DFT results

Task: estimate the r2SCAN result for W_Ga in IGZO (space group P2/m) (ordered-cation model, N↑ − N↓ equivalent to 0 μB at q = +3 and 1 μB at q = +2).
Answer: mass-weighted atomic displacement between the relaxed +3 and +2 charge states 2.35 amu^½ Å and largest single-atom relaxation between charge states +3 and +2 0.09 angstrom